crystal; symmetry; case; method; remark; result
Co4MoSc3; P4/mmm, no. 123; -; r2SCAN; -; "density of states within about 0.2 eV of the Fermi energy 0.421 states/eV per atom; near-E_F spin polarization 52.16 %; maximum spin magnetic moment on a single atom 1.534 Bohr magnetons"
C6H16O14; P-1, no. 2; under 2 GPa pressure; HSE06+D3; -; theoretical smallest valence-to-conduction band gap at the same k-point 7.341 eV
IrCuLa2As2O2; P-4m2, no. 115; -4.5% (001) biaxial strain, out-of-plane dimension fixed; MACE-MPA-0 (machine-learned potential); -; "strain energy 58.70 meV per atom; mean biaxial stress (tension positive) -13.06 GPa"
TiSiC2; P-4m2, no. 115; -; PET-MAD-S 1.6 (machine-learned potential); -; "elastic stiffness coefficient c44 87.26 GPa; Poisson's ratio (Voigt–Reuss–Hill average) 0.311; polycrystalline longitudinal sound velocity 9.168 km/s; isotropic aggregate V_S 4.801 km/s; Debye temperature from elastic constants 704.6 K"
C24H18NPS; P-1, no. 2; under 2 GPa pressure; MS-PBEl; -; m_e* 3.49 m₀
Cd5Hg2STe6; Cm; -; r2SCAN; -; "crystal density 6.186 g/cc; ⟨d_NN⟩ 2.759 angstrom; lattice parameter along the a axis 15.16 angstrom; unit-cell parameter b 4.582 angstrom; unit-cell parameter c 13.67 angstrom; conventional unit cell angle β 95.51 deg"
B19 RhMo; Pmma, no. 51; +2% biaxial strain parallel to (100); SCAN; -; "density of states within about 0.2 eV of the Fermi energy 0.819 states/eV per atom; avg. Fermi velocity v_F 4.777 10⁵ m/s"
InCuPdTa; F-43m, no. 216; -; r2SCAN; -; theoretical energy gap 0.00 eV
C4N5S3; P-1, no. 2; -; r2SCAN+D4; -; theoretical energy gap 0.00 eV
sodium orthotantalate; I-42m, no. 121; -; SCAN+rVV10; -; theoretical smallest valence-to-conduction band gap at the same k-point 4.371 eV
ZnCd5MgTe7; R3m, no. 160; uniaxial strain ∥ [11-20]: +1%; PBEsol; -; "hole eff. mass (directional harmonic avg.) 0.196 m₀; strain energy 0.368 meV per atom; uniaxial stress (tension positive) 0.400 GPa"
MnGe2SeTe2; I4/mmm; -; PET-OMat-S (machine-learned potential); not the ground state; V/N 25.0 Å3/atom
americium tribromide; P6_3/m, no. 176; -; r2SCAN; -; heat of formation -1.95 eV/atom
W3MoSi8; Cmmm; +3.6% biaxial strain in the (010) plane; PET-MAD-S 1.6 (machine-learned potential); -; V/N 14.1 Å3/atom
In3Sb2As; I4/mmm, no. 139; uniaxial strain ∥ [110]: -0.8%; WC; -; density of states within about 0.2 eV of the Fermi energy 0.573 states/eV per atom
Mg4Rb2Cs2Sb3As; I4mm, no. 107; -; HISS; -; m_e* 0.30 m₀